Calculated properties

YPaPt4 in I4mm was studied in PBEsol, where its resistivity at 300 K of a square wire 8 nm wide equals 20.7 μΩ cm.
Within PBEsol, HfCu2Si2 in I4/mmm is found to have a resistivity at 300 K of a square wire 8 nm wide of 50.6 μΩ cm.
Within PBEsol, LiAu5 in P-62m is found to have a resistivity at 300 K of a square wire 8 nm wide of 14.6 μΩ cm.
PtCuZn in Cmmm was studied in PBEsol, where its resistivity at 300 K of a square wire 8 nm wide equals 11.9 μΩ cm.
Within PBEsol, hafnium silicon telluride (HfSiTe) in P4/nmm is found to have a resistivity at 300 K of a square wire 8 nm wide of 38.0 μΩ cm.
fluorite-type scandium dihydride in Fm-3m was studied in PBEsol, where its resistivity at 300 K of a square wire 8 nm wide equals 20.0 μΩ cm.
Within PBEsol, Ni2BeZn in P4/mmm is found to have a resistivity at 300 K of a square wire 8 nm wide of 10.7 μΩ cm.
YSn2 in Cmcm was studied in PBEsol, where its resistivity at 300 K of a square wire 8 nm wide equals 28.1 μΩ cm.
RbThAu4 in P6/mmm was studied in PBEsol, where its resistivity at 300 K of a square wire 8 nm wide equals 20.7 μΩ cm.
Within PBEsol, C15 TaV2 in Fd-3m is found to have a resistivity at 300 K of a square wire 8 nm wide of 93.6 μΩ cm.
Within PBEsol, BaPdBi in P63/mmc is found to have a resistivity at 300 K of a square wire 8 nm wide of 64.2 μΩ cm.
Within PBEsol, IrGe in Pnma is found to have a resistivity at 300 K of a square wire 8 nm wide of 27.1 μΩ cm.
Within PBEsol, La3CuAl3Ge2 in P-62m is found to have a resistivity at 300 K of a square wire 8 nm wide of 101.9 μΩ cm.
Within PBEsol, ThCo2B2C in I4/mmm is found to have a resistivity at 300 K of a square wire 8 nm wide of 38.6 μΩ cm.
Within PBEsol, SrAg2As2 in I4/mmm is found to have a resistivity at 300 K of a square wire 8 nm wide of 92.4 μΩ cm.
Within PBEsol, ZrSnTe in P4/nmm is found to have a resistivity at 300 K of a square wire 8 nm wide of 64.4 μΩ cm.